Simulation summary

r²SCAN with spin–orbit coupling gives Ca5MnBr12 (C2/m) a MAE/V of 0.0030 MJ/m³, a magnetocrystalline anisotropy (MCA) of 0.011 meV per magnetic atom and a magnetization due to electron spin of 0.10 T.